DFT results

At the r²SCAN+rVV10 level, one adsorbed Cu atom on an Pt(100) substrate (remark: this method missed its lab check on metal adatoms) shows an Eb of the adatom relative to the free atom (negative = bound) of -4.404 eV.